crystal, space group, system, theory, mean binding energy of the Mg [eV per atom], mean voltage for removing all the Mg [V], "swelling with the Mg, against the emptied crystal [%]", energy above rivals with all the Mg removed [meV per atom], mean voltage of taking out all its Mg [V]
Mg4Mn5(AsO4)6, C2, element: Mg, r2SCAN+U, 6.84, 3.42, 13.0, 109, 3.42
MnMgSiO4, Pnma, element: Mg, r2SCAN+U, 6.34, 3.17, 24.9, 209, 3.17